- TeO2 (Ima2), (010) face, thickness t = 13.1 Å: HISS (remark: doubtful: it includes the strain energy of another functional's geometry) E_surf 0.37 J/m^2
- La-Ag-Al compound La3Ag2Al7 (R-3m): rMS-RPBEl electronic density of states near the Fermi level (within about 0.4 eV) 0.399 states/eV per atom